Compound & System & Theory & Remark & Zn 2p core-level shift (CLS) from the mean Zn binding energy in the pristine film [eV] \\
\hline
InGaZnO4 with an amorphous structure & Zn atom (neighbours O at 1.92, 1.94, 2.02 and 2.03 Å; nearest metal Ga at 3.06 Å; 2.67 Å from the defect) at interstitial H (charge +1; as a hydroxyl; nearest metals Zn at 2.5 Å, Zn at 2.5 Å, In at 2.6 Å, Zn at 2.7 Å and Ga at 3.1 Å) & LAK ΔSCF on r²SCAN geometries & not checked against measurements; a learned potential made the glass; includes a lasting rearrangement of the glass; without the cell's charged background, about 0.2 eV higher per unit of positive charge & -0.45 \\